First-principles data

DFT-r2SCAN predicts that Ta₆NbC₇ (space group Immm, orthorhombic) ((001) biaxial strain, ε = +0.5%) has a density of electronic states g(E) within roughly 0.4 eV on either side of the Fermi level of 0.310 states/eV per atom, a ΔE vs. the undeformed cell of 1.233 meV/atom and an average in-plane stress (σ_xx + σ_yy)/2 (tensile > 0) of 3.520 GPa.